{"formula": "A-La₂O₃", "case": "(Al_La + N_O) complex, charge +2, spin 1/2, on the O site with 4 La at a mean 2.39 Å, about C1 symmetry, nucleus: O with 1 N at 1.37 Å and 5 La at 2.70 to 3.11 Å, 1.37 Å from the atom with the most spin", "xc": "HSE06 hybrid DFT", "principal ¹⁷O hyperfine value (smallest in size) [MHz]": 16.0, "principal ¹⁷O hyperfine value (middle in size) [MHz]": 19.7, "principal ¹⁷O hyperfine value (largest in size) [MHz]": -114, "core-polarization part of the isotropic ¹⁷O hyperfine coupling [MHz]": 35.7}
{"formula": "monoclinic ZrO₂", "case": "Cr_Zr, charge -2, spin 2, about C1 symmetry, nucleus: O with 3 Zr at 2.06 to 2.15 Å, 3.32 Å from the atom with the most spin", "xc": "HSE06 hybrid DFT", "principal ¹⁷O hyperfine value (smallest in size) [MHz]": -0.58, "principal ¹⁷O hyperfine value (middle in size) [MHz]": -0.60, "principal ¹⁷O hyperfine value (largest in size) [MHz]": -2.13, "core-polarization part of the isotropic ¹⁷O hyperfine coupling [MHz]": 0.20}